First-principles data

crystal & system & theory & remark & stable charge state q for E_F anywhere in the ZnO band gap [e] \\
\hline
V_O near the amorphous-Al2O3/ZnO(11-20) interface & 3.5 Å deep in the a-Al2O3 layer measured from interface 2, bonded to 3 Al & HISS & one site in one model; shallow levels aren't counted; a nearby site is lower; a lower state of another sort isn't counted; a lower structure may be missing & 2 \\